DFT results

Formula & Space group & Theory & Highest lattice vibrational frequency [cm^-1] & Average phonon frequency ⟨ω⟩ [cm^-1] & First-moment Debye temperature [K] & Widest phononic band gap [cm^-1] & Zero-point energy correction [meV atom⁻¹] & Constant-volume specific heat (Cv, 298 K) [J g⁻¹ K⁻¹] \\
\hline
tetragonal Mn$_{7}$Pd$_{9}$ & I4/mmm & DFT (r2SCAN) & 235 & 156 & 299 & 0 & 29.0 & 0.283 \\